Computed values

| Compound | Space group | Theory | m_e* [m_e] |
|---|---|---|---|
| Cs2LiAlH6 | P-3m1, no. 164 | r²SCAN | 0.45 |
| C10H18N2O8Zn | P21/c | r2SCAN+rVV10 | 29.00 |